Calculated properties

Crystal  System  Theory  Remark  Reaction threshold energy from thermochemistry at 0 K [eV]
OAc⁻ formation from La(OAc)3 by gas-phase DEA with loss of neutral La(OAc)2  -  ωB97M-V//ωB97X-D3(BJ)  not checked against measurements  2.88
the gas-phase dissociative ionization e⁻ + TeCl(NHtBu) → TeCl + NHtBu⁺ (rearranged) + 2 e⁻  -  B2GP-PLYP-D3(BJ)//ωB97X-D3(BJ)  not checked against measurements  7.21
gas-phase dissociative ionization e⁻ + VHEt3 → VEt3 + H⁺ + 2 e⁻  -  ωB97M-V//ωB97X-D3(BJ)  not checked against measurements  15.56
gas-phase dissociative ionization e⁻ + WCl5(thf) → WCl4(thf)⁺ + Cl + 2 e⁻  thf: tetrahydrofuran  PBE0-D3(BJ)//ωB97X-D3(BJ)  not checked against measurements  10.02
gas-phase dissociative ionization e⁻ + Mn(OH)(acac) → Mn(acac)⁺ + OH + 2 e⁻  acac: acetylacetonato  ωB97M-V//ωB97X-D3(BJ)  not checked against measurements  10.55
gas-phase dissociative ionization e⁻ + Rh(iPr-amd)(C2H4) → Rh(iPr-amd) + C2H4⁺ + 2 e⁻  iPr-amd: N,N'-diisopropylacetamidinato  ωB97M-V//ωB97X-D3(BJ)  not checked against measurements; a ground state's spin is unsure; spin-contaminated  12.04
the gas-phase ion-pair formation e⁻ + InMe2(SiMe3) → InMe2⁻ + SiMe3⁺ + e⁻  -  CCSD(T)//ωB97X-D3(BJ)  not checked against measurements  7.62
the gas-phase dissociative ionization e⁻ + PtHMe(cod) → PtMe(cod) + H⁺ + 2 e⁻  cod: 1,5-cyclooctadiene  ωB97M-V//ωB97X-D3(BJ)  not checked against measurements  16.94
gas-phase dissociative ionization e⁻ + SbCl3(PMe3) → SbCl2(PMe3) + Cl⁺ + 2 e⁻  -  CCSD(T)//ωB97X-D3(BJ)  not checked against measurements  16.19
gas-phase ion-pair formation e⁻ + AsCl2(OiPr) → AsCl(OiPr)⁺ + Cl⁻ + e⁻  -  ωB97M-V//ωB97X-D3(BJ)  not checked against measurements  7.32
the gas-phase dissociative ionization e⁻ + Co(CO)(NO)(thf) → Co(CO)(thf) + NO⁺ + 2 e⁻  thf: tetrahydrofuran  r²SCAN-D4//ωB97X-D3(BJ)  not checked against measurements  11.93
the gas-phase ion-pair formation e⁻ + Mg(NMe2)2 → Mg(NMe2)⁻ + NMe2⁺ (rearranged) + e⁻  -  CCSD(T)//ωB97X-D3(BJ)  not checked against measurements  7.48
gas-phase dissociative ionization e⁻ + Fe(C4H6)(CO) → Fe(CO) + 1,3-C4H6⁺ + 2 e⁻  ligand: butadiene  CCSD(T)//ωB97X-D3(BJ)  not checked against measurements; some of this molecule's thresholds have a large triples correction; a ground state's spin is unsure  11.65
gas-phase dissociative ionization e⁻ + Mo(vtms)(CO)5 → Mo(CO)5⁺ + SiMe3(vinyl) + 2 e⁻  vtms: vinyltrimethylsilane  B2GP-PLYP-D3(BJ)//ωB97X-D3(BJ)  not checked against measurements  9.80
the gas-phase dissociative ionization e⁻ + ScCl2(OSiMe3) → ScCl(OSiMe3)⁺ (rearranged) + Cl + 2 e⁻  -  CCSD(T)//ωB97X-D3(BJ)  not checked against measurements  11.37
NiPr2⁻ formation from BCl2(NiPr2) by gas-phase DEA with loss of neutral BCl2  -  B2GP-PLYP-D3(BJ)//ωB97X-D3(BJ)  not checked against measurements  4.47
gas-phase dissociative ionization e⁻ + W(CO)4(thf) → W(CO)3(thf)⁺ + CO + 2 e⁻  thf: tetrahydrofuran  r²SCAN-D4//ωB97X-D3(BJ)  not checked against measurements  9.03
the gas-phase dissociative electron attachment e⁻ + SeMe(tBu) → SeMe⁻ + tBu  -  B2GP-PLYP-D3(BJ)//ωB97X-D3(BJ)  not checked against measurements  0.79
gas-phase dissociative ionization e⁻ + IrCp(CO)(NCMe) → IrCp(NCMe) + CO⁺ + 2 e⁻  NCMe: acetonitrile  r²SCAN-D4//ωB97X-D3(BJ)  not checked against measurements  15.82
gas-phase ion-pair formation e⁻ + Pt(vtms)(CO)2 → Pt(CO)2⁻ + SiMe3(vinyl)⁺ + e⁻  vtms: vinyltrimethylsilane  ωB97M-V//ωB97X-D3(BJ)  not checked against measurements  9.56
loss of neutral PCl2 on electron ionization of gaseous PCl2(NiPr2) to leave a rearranged NiPr2⁺ cation and 2 free electrons  -  PBE0-D3(BJ)//ωB97X-D3(BJ)  not checked against measurements  7.59
gas-phase dissociative ionization e⁻ + Pt(OH)(dmap) → Pt(OH)⁺ + dmap + 2 e⁻  dmap: 1-dimethylamino-2-propoxo  ωB97M-V//ωB97X-D3(BJ)  not checked against measurements  13.13
hmds⁺ (rearranged) + GaCl2 + 2 e⁻ dissociative-ionization channel of e⁻ + GaCl2(hmds) in the gas phase  hmds: bis(trimethylsilyl)amido  ωB97M-V//ωB97X-D3(BJ)  not checked against measurements  9.51
gas-phase dissociative electron attachment e⁻ + GaCl2(hfac) → GaCl2⁻ + hfac  hfac: hexafluoroacetylacetonato  B2GP-PLYP-D3(BJ)//ωB97X-D3(BJ)  not checked against measurements  1.62
ionizing electron–Cr(CO)4(N2) collision producing Cr(CO)3(N2) + CO⁺ + 2e in the gas phase  -  PBE0-D3(BJ)//ωB97X-D3(BJ)  -  15.70
gas-phase dissociative electron attachment e⁻ + CrO2H(NMe2) → Cr(O)H(NMe2)⁻ + O  -  ωB97M-V//ωB97X-D3(BJ)  not checked against measurements; unsure, as CCSD(T) disagrees; the double hybrid and the other functionals disagree  3.20
gas-phase negative ion formation via e⁻ + NbBr5 → NbBr4 + Br⁻  -  CCSD(T)//ωB97X-D3(BJ)  not checked against measurements  -1.12
dissociative electron capture by gaseous TiCl3(NCO) to give TiCl2(NCO)⁻ and atomic chlorine  -  CCSD(T)//ωB97X-D3(BJ)  not checked against measurements; a large triples correction  1.98
gas-phase ion-pair formation e⁻ + Hf(OMe)3(OSiMe3) → Hf(OMe)3⁺ + OSiMe3⁻ + e⁻  -  ωB97M-V//ωB97X-D3(BJ)  not checked against measurements  9.03
gas-phase ion-pair formation e⁻ + Y(NH2)(OEt)2 → Y(NH2)(OEt)⁺ + OEt⁻ + e⁻  -  B2GP-PLYP-D3(BJ)//ωB97X-D3(BJ)  not checked against measurements  8.65
gas-phase ion-pair formation e⁻ + Fe(CO)4(NMe3) → Fe(CO)3(NMe3)⁻ + CO⁺ + e⁻  -  ωB97M-V//ωB97X-D3(BJ)  not checked against measurements; the double hybrid and the other functionals disagree; spin-contaminated  14.63
the gas-phase dissociative ionization e⁻ + CoCp(CO)(NCMe) → CoCp(CO)⁺ + MeCN + 2 e⁻  NCMe: acetonitrile  r²SCAN-D4//ωB97X-D3(BJ)  not checked against measurements; a ground state's spin is unsure  8.47